First-principles data

We ran r²SCAN+rVV10 on Ca₂V₂O₇(001) covered by ZrTe₃(001) (remark: this method failed a lab check: work of separation) and found that its work of separation is 0.342 J/m².

When Cu(111) on MgCO3(10−14) (calcite structure) is calculated with r²SCAN+rVV10, the spacing is 2.33 Å.

When I4/mmm Pt2Si(112) on P-4m2 CdZnTe2(100) [zincblende (110)] is calculated with r²SCAN+rVV10, the shortest distance across is 2.66 Å and the interface dipole is 0.792 eV.

We ran r²SCAN+rVV10 with HSE06 band edges on the MgAu(110)/InPS₄(100) interface (remark: this method failed a lab check: a barrier's change between two metals on one substrate) and found that its electron barrier is 1.67 eV and its hole barrier is 1.80 eV.